DFT results

We ran transition-state theory on optB88-vdW//r2SCAN+rVV10 (no better than guessing on published processes) on the initial uptake of isopropoxodimethylaluminium with no inhibitor on uncovered TiN(100) compared with amorphous SiO₂ having an OH density of 4.1 nm⁻² (P_prec = 10 Pa) (remark: r2SCAN+rVV10 missed its lab check on sticking probabilities; first steps on ideal surfaces, not a film's selectivity; one patch of a glass that a learned potential made; the reference surface relaxed to a lower form; the slab has a lower form; this approach missed its lab check on selectivity; uptake on SiO2 may be too high; uptake on TiN(100) may be too high) and found that its log10(rate on TiN(100) / rate on SiO₂) at 150 °C is 0.0, its log10(rate on TiN(100) / rate on SiO₂) at 250 °C is 0.0 and its log10(rate on TiN(100) / rate on SiO₂) at 350 °C is 0.0.